First-principles data

| Crystal | Space group | System | Functional | Mean distance to the nearest neighbour [Å] | Mean distance from the V site to its 6 nearest neighbours [Å] |
|---|---|---|---|---|---|
| trigonal ReS3SeV | P3m1 | in the WReS3Se lattice | r2SCAN+D3(BJ) | 2.388 | 2.351 |